DFT results

cubic AsCrTe in P2_13, (001)-oriented surface, t_film = 12.5 Å; TASK; magnetization M 1.00 Bohr magnetons per atom
CuRh3Zn2, (010) slab, around 13 Å thick, {110} surface in the parent cubic setting, substitutional Ni on the outermost Cu sites; PBEsol (remark: doubtful); magnetization M 0.13 Bohr magnetons per atom
NiWO4 in P21/c, (010) surface, 7.0 Å film; r2SCAN; magnetization M 0.33 Bohr magnetons per atom
tetragonal Al3Co4Ta in I4/mmm; HSE12; magnetization M 0.36 Bohr magnetons per atom
monoclinic F8NiY2 in C2/m, (001)-oriented surface, t_film = 8.6 Å; r²SCAN+rVV10; magnetization M 0.18 Bohr magnetons per atom
monoclinic CuIrO5Sr in C2/c, (110)-oriented surface, t_film = 10.1 Å; PBEsol; magnetization M 0.00 Bohr magnetons per atom
CrRh4, (110) slab, around 13 Å thick, {210} surface in the parent cubic setting, substitutional Cu on the outermost Rh sites; r2SCAN; magnetization M 0.38 Bohr magnetons per atom
triclinic AlBr2Cl4Ti in P-1; PBEsol; magnetization M 0.12 Bohr magnetons per atom
tetragonal BiN2U2 in I4/mmm, (101)-oriented surface, t_film = 7.4 Å; PBEsol; magnetization M 0.62 Bohr magnetons per atom
Ti2PdCu2Zn2 in R-3m, (10-11) surface, 7.2 Å film; PBEsol; magnetization M 0.00 Bohr magnetons per atom
Fe5Ni6Cu in Cmmm, (010) surface, 5.3 Å film; PBEsol; magnetization M 1.49 Bohr magnetons per atom
CdMn2Br6 in C2/m; HSE06; magnetization M 1.11 Bohr magnetons per atom